{"compound": "NiMgP2O7", "space_group": "No. 5", "method": "PBEsol", "largest local magnetic moment (spin contribution) [μ_B]": 1.607}